Calculated properties

bare Ru(0001) surface, ordered monolayer of the carboxylic acid C7HF5O2 (R-COOH → RCOO* + ½ H2, R = pentafluorophenyl), coverage 3.97 molecules nm⁻², 2 per surface cell | BEEF-vdW on rev-vdW-DF2 geometries (remark: this kind of calculation missed its lab check; such changes were mostly too negative) | work-function modification Δϕ due to the coating 0.20 eV
amorphous In-Ga-Zn oxide (In:Ga:Zn = 1:1:2), O atom (bonded to 1 In and 2 Zn; 3.14 Å from the defect) at interstitial H (charge +1; as a hydroxyl; nearest metals Ga at 2.5 Å, In at 2.7 Å, Zn at 2.7 Å, Zn at 2.7 Å and Zn at 2.9 Å) | LAK on r2SCAN geometries (remark: such values missed their lab check; a learned potential made the glass; the sign means little, as η is near 1) | C_Q (e²qQ/h) of ¹⁷O -3.71 MHz
monoclinic zirconium(IV) oxide [P2_1/c], cleavage on the (010) plane, baddeleyite-type, setting with a < b < c and β = 99°, cut at an interlayer spacing of 0.08 Å, O termination on both faces | r²SCAN (remark: on a k-mesh that may miss the band edges) | computed E_g (rigid opening δ = 0.15 Å) 4.04 eV | computed E_g (rigid opening δ = 0.3 Å) 3.83 eV | computed E_g (rigid opening δ = 0.45 Å) 3.56 eV | computed E_g (rigid opening δ = 0.56 Å) 3.37 eV | computed E_g (rigid opening δ = 0.6 Å) 3.31 eV | computed E_g (rigid opening δ = 0.8 Å) 3.04 eV
amorphous Ga-Zn oxide (Ga:Zn = 1:2), Zn atom (bonded to 4 O; 3.61 Å from the defect) at an O vacancy holding one H (charge +1; as H on metal; the missing O was bonded to 1 Ga and 3 Zn; nearest metals Ga at 1.9 Å, Zn at 2.0 Å, Zn at 2.5 Å, Zn at 2.6 Å and Zn at 3.5 Å) | r²SCAN (remark: not checked against measurements; a learned potential made the glass; without the cell's charged background, about 0.2 eV higher per unit of positive charge; with the core hole its sign may differ) | initial-state Zn 1s core-level shift (CLS) from the mean Zn binding energy in the defect-free film 0.20 eV | initial-state zinc 1s core-electron binding energy minus that of the same atom without the defect -0.07 eV
dissociation step SiH3CH3(a) → CH3(a) + SiH3(a) on the Si-terminated NbSi2(10-12) slab with extra Si preadsorbed at an areal density of 13.7 nm⁻², surface cell area 1.53 nm² | rev-vdW-DF2 (remark: the layer has a lower arrangement that the search missed) | length of the breaking C-Si bond in the transition state 2.20 Å | rigid-slab imaginary frequency at the first-order saddle point, given as a positive number 367 cm⁻¹ | net Bader charge on the adsorbate in the activated complex -0.11 e | zero-point vibrational energy correction to the forward reaction barrier -0.05 eV
intermediate of the gas-phase ligand exchange Co(Me-amd)2 + AlCl3 → Co(Me-amd)Cl + Al(Me-amd)Cl2, quartet, with both the old and the new bonds; Me-amd: N,N'-dimethylacetamidinate | ωB97X-D3(BJ) | Al–N distance (bond formed in the reaction) 1.86 Å | Al–N Mayer BO (bond made in the reaction) 0.86
the gas-phase abstraction Rh(C2H4)2(acac) + Cl → Rh(CH3C(O)CHC(CH2)O)(C2H4)2 + HCl, acac: acetylacetonate | transition-state theory with Eckart tunneling on PBE0-D3(BJ)//ωB97X-D3(BJ) (remark: not checked against measurements; a lower saddle may exist; the pair may be trapped as a complex) | decadic logarithm of the reaction rate constant in cm³ per molecule per second at 100 °C in the high-pressure limit -9.4 | decadic logarithm of the reaction rate constant in cm³ per molecule per second at 200 °C in the high-pressure limit -9.4 | decadic logarithm of the reaction rate constant in cm³ per molecule per second at 300 °C in the high-pressure limit -9.4 | decadic logarithm of the reaction rate constant in cm³ per molecule per second at 400 °C in the high-pressure limit -9.4
CH3 adsorbed on the Co/Si-terminated (100) surface of CoSi at an acetylacetonate precoverage of 2.6 nm⁻², 1.56 nm² cell, acac: acetylacetonate | optB88-vdW//rev-vdW-DF2 (remark: the same calculation in rev-vdW-DF2 missed its lab check on clean surfaces) | adsorption energy E_ads (negative = bound) -1.59 eV
hexagonal niobium(III) nitride [P-6m2], hafnium diffusing by the vacancy mechanism, on the Nb sublattice, in a pair with one Nb vacancy | optB86b-vdW on r2SCAN geometries (remark: the same calculation in r2SCAN missed its lab check) | activation energy of diffusion at a fixed vacancy concentration 2.77 eV
aqueous [Mg(C6H5O2)(H2O)4]⁺, octahedral, singlet, ligand bound by 1 phenolic O and 1 phenolic OH, protonated at coordinated phenolic O; ligand, in any protonation state: catecholate | ωB97M-V/SMD//B3LYP-D4 with no outer waters | net atomic charge of magnesium from intrinsic atomic orbitals 1.66 e | total IAO partial charge on catecholate -0.87 e | IAO charge per coordinated H2O (avg.) 0.05 e | most positive IAO partial charge among the hydrogen atoms 0.436 e
amorphous ternary oxide containing gallium and zinc in a mole ratio of 2 to 1, Zn atom (neighbours O at 1.85, 1.90 and 1.95 Å; nearest metal Ga at 2.85 Å; 2.48 Å from the defect) at an O vacancy (charge +2; the missing O was bonded to 2 Ga and 1 Zn; nearest metals Ga at 1.9 Å, Ga at 2.1 Å, Zn at 2.5 Å, Ga at 3.4 Å and Ga at 3.5 Å) | LAK on r2SCAN geometries (remark: such values missed their lab check; a learned potential made the glass) | ⁶⁷Zn quadrupolar coupling constant C_Q 47.8 MHz | electric field gradient asymmetry parameter 0.64
Σ7 (321)[-111] symmetric tilt grain boundary in fcc Cu, uniaxial strain along the GB normal at 0 K with no lateral strain, 50-site bicrystal supercell, shortest dimension 4.4 Å, 12 Å between GBs, E_cut = 450 eV, zero strain at the clean bicrystal length, positive in tension | PBEsol | normal stress at 16.5% strain 17.7 GPa
amorphous ternary oxide containing gallium and zinc in a mole ratio of 5 to 1, O atom (bonded to 2 Ga and 1 Zn; 2.94 Å from the defect) at an O vacancy holding two H (charge 0; as two H on metals; the missing O was bonded to 3 Ga; nearest metals Ga at 1.8 Å, Ga at 2.1 Å, Ga at 2.2 Å, Ga at 3.1 Å and Zn at 3.4 Å) | r²SCAN (remark: not checked against measurements; a learned potential made the glass; with the core hole its sign may differ) | initial-state O 1s core-level shift (CLS) from the mean O binding energy in the defect-free film 0.12 eV | initial-state oxygen 1s core-electron binding energy minus that of the same atom without the defect 0.22 eV
hydroxylated α-Al2O3 (0001) facet with bridge-bonded OH at a surface concentration of 15.3/nm², O atom (in AlHO; bonded to H and Al) of the adsorbed product of the step (O)2AlMe* + H2O → (O)2Al(OH)* + CH4 (earlier: AlMe3 monomer binds at O-H and loses Me as CH4, then the grafted group loses Me as CH4 to another O-H), coverage = 0.73/nm2 | r2SCAN ΔSCF on r2SCAN+rVV10 geometries (remark: not checked against measurements; the product may have lower forms) | XPS chemical shift of O 1s vs. O bonded to 2 H in H2O(g) -4.14 eV | initial-state part of BE(O 1s) − BE(1s of O bonded to 2 H in H2O gas) -2.07 eV
(001) face of silicon (2×1 structure, rest of the surface covered with H), band of the bend of SiH bonded to three Si (the lower in wavenumber of 2 such; one mode per cell) at the reacting site after the step BH3(g) → BH2* + H* (at neighbouring atoms of two dimers in one row (bare Si and bare Si)), cell area 2.4 nm² | PBEsol (remark: not checked against measurements; the product may have lower forms; rough, from few k-points) | total in-plane IR intensity per cell (both components added) 140 km/mol
an intermediate of the gas-phase ligand exchange Nb(CH3)3F2 + Al(CH3)3 → Nb(CH3)4F + Al(CH3)2F, singlet, with both the old and the new bonds | ωB97X-D3(BJ) | Nb–F distance (bond broken in the reaction) 2.08 Å | Nb–F Mayer BO (bond cleaved in the reaction) 0.42 | Al–C distance (bond broken in the reaction) 2.07 Å | Al–C Mayer BO (bond cleaved in the reaction) 0.66 | Nb–C distance (bond formed in the reaction) 2.56 Å | Nb–C Mayer BO (bond made in the reaction) 0.49
4H-carborundum, chlorine–boron complex (Cl(C)–B(C)), 4H, q = 0, C site with 4 Si at 1.88–1.90 Å and C site with 4 Si at 1.89 Å | r²SCAN (remark: such values missed their lab check; the frozen core may make Si's shifts 10 to 20% too large) | Si 2p initial-state CLS (binding-energy scale, perfect-crystal reference) of one atom at a distance of 1.4 Å from the defect centre 0.20 eV | Si 2p initial-state CLS (binding-energy scale, perfect-crystal reference) of one atom at a distance of 2.3 Å from the defect centre 0.99 eV | initial-state contribution to the Si 2p XPS binding-energy shift from the pristine crystal, averaged over 2 atoms 2.5 Å from the defect centre -0.49 eV | initial-state Si 2p ΔBE referenced to the defect-free host (1 atom, distance to defect center 3.3 Å, algebraic minimum over 2 nonequivalent sites at that distance) -0.46 eV | initial-state ΔE_B(Si 2p) w.r.t. perfect crystal (one atom at r = 3.3 Å from defect center, higher-valued of 2 site types at this r) 1.00 eV | Si 2p initial-state CLS (binding-energy scale, perfect-crystal reference) of one atom at a distance of 3.7 Å from the defect centre -0.59 eV
cubic yttrium sesquioxide, fluorine–calcium complex (F(O)–Ca(Y)), charge 0, on the Y site with 6 O at 2.28 Å, atom: Ca with 5 O at 2.29 to 2.36 Å and 1 F at 2.43 Å, part of the defect | PBEsol ΔSCF on r2SCAN geometries (remark: such values missed their lab check, which had only other elements) | ΔE_B(Ca 2p) relative to Ca_Y (q = -1) 0.47 eV
Ta2C [P-3m1], Fe on Ta's site | r²SCAN | Fe Bader charge 0.40 e | Fe magnetic moment 2.89 μB | relaxation volume -3.8 Å^3 | closest Fe-C contact 2.16 Å
initially bare Al(111), then modified (added F: 21.8 per nm²), recoil ejection of F from the surface, kick along the outward normal to the F atom, which has 2 F-Al bonds to the surface and is outermost, 0.83 nm² cell at 0 K | r2SCAN molecular dynamics (remark: not checked against measurements) | estimated final outward KE of ejected F following a recoil of 10.32 eV 0.62 eV | estimated final outward KE of ejected F following a recoil of 11.42 eV 1.76 eV
aqueous conversion of [As(C3H3O4)2(OH)4]⁻ (octahedral, singlet, ligand bound by 2 carboxyl O, protonated at carboxyl O ×2) to [As(C3H2O4)(C3H3O4)(OH)3]⁻ (octahedral, singlet, ligand bound by 3 carboxyl O, protonated at carboxyl O), balanced by liquid water; ligand, in any protonation state: malonate | r2SCAN-D4/SMD//B3LYP-D4 with no outer waters (remark: not checked against measurements) | standard Gibbs energy change at 25 °C -17.8 kJ mol⁻¹
w-aluminium nitride, platinum substitutional on aluminum, charge +2, spin 1/2, about Cs symmetry, nucleus: N with 4 Al at 1.86 to 1.91 Å, 4.78 Å from the atom with the most spin, mean of 2 alike | r2SCAN on HSE06 geometries (remark: in a test radical the isotropic part was over 25% off the all-electron value) | a_iso(¹⁴N) 3.26 MHz | dipolar hyperfine coupling T of ¹⁴N (A∥ = A_iso + 2T) 1.21 MHz
β-ZrF4(100) with one added ZrF4 unit, reaction Zr* + 4 F* + 2 NMe3(g) → ZrF4(NMe3)2(g) at the added Zr atom (originally bonded to 6 F), 1.54 nm² cell | rev-vdW-DF2//r2SCAN+rVV10 (remark: not checked against measurements) | energy of the overall reaction per atom removed -0.54 eV
monoclinic gallium sesquioxide, calcium–aluminum complex (Ca(Ga)–Al(Ga)), charge 0, spin 1/2, on the Ga site with 6 O at a mean 2.00 Å and the Ga site with 6 O at a mean 2.00 Å, about C1 symmetry, nucleus: O with 2 Ga at 1.87 to 1.88 Å and 1 Al at 1.90 Å, 2.6 Å from the atom with the most spin | PBEsol on HSE06 geometries | ¹⁷O isotropic hyperfine coupling constant -10.8 MHz | axial component of the ¹⁷O hyperfine tensor, (A∥ − A_iso)/2 -17.4 MHz | ¹⁷O quadrupole coupling constant 4.80 MHz | spin density integrated over the atom's Voronoi cell 0.110 electrons